Calculated properties

r2SCAN meta-GGA predicts that cubic nickel monoaluminide [Pm-3m, #221] (in compression along [100], other stresses relaxed) has a stored elastic energy at 0.8% strain in compression of 0.3 meV per atom, a stored elastic energy at 2% strain in compression of 1.9 meV per atom, a stored elastic energy at 4% strain in compression of 8.3 meV per atom, a stored elastic energy at 6% strain in compression of 20.3 meV per atom, a stored elastic energy at 8% strain in compression of 39.3 meV per atom and a stored elastic energy at 10% strain in compression of 67.2 meV per atom.
r2SCAN meta-GGA gives cubic tantalum [Im-3m, #229] (in hydrostatic tension) (remark: past the first instability in r2SCAN) a strain energy at 20% mean linear strain of 2467.2 meV per atom and a strain energy at 22% mean linear strain of 2839.0 meV per atom.
r2SCAN meta-GGA predicts that rhombohedral lithium niobate [R3c, #161] (LiNbO3-type structure, in uniaxial strain normal to (11-20), lateral lattice held) has a strain energy at 12% tensile strain of 59.7 meV per atom.
r2SCAN meta-GGA gives hexagonal ruthenium [P63/mmc, #194] (in shear on (11-22) along [11-2-3], other stresses relaxed) an elastic strain energy per atom at a shear strain of 1.4% of 1.8 meV per atom, an elastic strain energy per atom at a shear strain of 3.5% of 11.2 meV per atom, an elastic strain energy per atom at a shear strain of 7% of 43.7 meV per atom, an elastic strain energy per atom at a shear strain of 10.5% of 94.3 meV per atom, an elastic strain energy per atom at a shear strain of 14% of 157.7 meV per atom and an elastic strain energy per atom at a shear strain of 17.5% of 226.6 meV per atom.